- gas-phase reaction SiI3N(CH3)2 → SiI2N(CH3)2 + I: rev-vdW-DF2//PBE0-D3(BJ) reaction enthalpy at 298 K 261.9 kJ/mol
- gas-phase oxidative addition of SiH2Cl2 to Ir(CH2CHCH2)(CO)3 to form Ir(CH2CHCH2)(SiH2Cl)Cl(CO)3: r2SCAN-D4//ωB97X-D3(BJ) (remark: the same calculation in ωB97M-V missed its lab check on transition metals' reaction enthalpies) reaction enthalpy at 298 K 27.6 kJ/mol